adsorbed AlCl on Cu(111) was studied in rev-vdW-DF2, where its shortest Al–Cu bond length between adsorbate and surface equals 2.41 angstrom and its length of the Al–Cl bond in the adsorbed state equals 2.10 angstrom.
AlH$_{2}$Cl adsorbed on the Al-terminated θ-CuAl$_{2}$(001) surface was studied in rev-vdW-DF2, where its shortest Al–Cu bond length between adsorbate and surface equals 2.48 angstrom, its nearest-neighbour distance from adsorbate Al to surface Al equals 2.70 angstrom, its shortest H–Al bond length between adsorbate and surface equals 1.76 angstrom, its length of the Al–Cl bond in the adsorbed state equals 2.14 angstrom and its length of the longest Al-H bond within the adsorbed species equals 1.76 angstrom.